trigonal ReWS₃Se (space group #156) by DFT-r2SCAN -> magnetic moment 0.13 μ_B/atom
Hf2Co2Sn (space group P4/mbm) by DFT-PBE -> magnetic moment 0.00 μ_B/atom
rhombohedral FeCdC₂O₆ (space group #148), lattice fixed to that of CaCdC₂O₆ by DFT-PBEsol -> magnetic moment 0.40 μ_B/atom
O3-NaNiO2 (space group R-3m) by RPBE -> magnetic moment 0.25 μ_B/atom